{"compound": "Y15VSe16S16", "space_group": "P1", "method": "r2SCAN", "bulk modulus B_0 [GPa]": 47}
{"compound": "Hf2Ni2Sn", "space_group": "P42/mnm", "method": "r2SCAN", "bulk modulus B_0 [GPa]": 155}
{"compound": "Al2SeO6", "space_group": "P4_2/mnm", "method": "r2SCAN+rVV10", "bulk modulus B_0 [GPa]": 237}
{"compound": "Zr2Se3S3", "space_group": "Pm", "method": "r2SCAN+D4", "bulk modulus B_0 [GPa]": 34}
{"compound": "Sc11Ga20TcO48", "space_group": "F222", "method": "r2SCAN", "bulk modulus B_0 [GPa]": 178}
{"compound": "Zn2SiTe4", "space_group": "I-42m", "method": "r2SCAN+rVV10", "bulk modulus B_0 [GPa]": 36}
{"compound": "Fe3Co3Si2", "space_group": "R3m", "method": "r2SCAN", "bulk modulus B_0 [GPa]": 241}
{"compound": "Zr4ZnGa10Al", "space_group": "P4mm", "method": "PBEsol", "bulk modulus B_0 [GPa]": 109}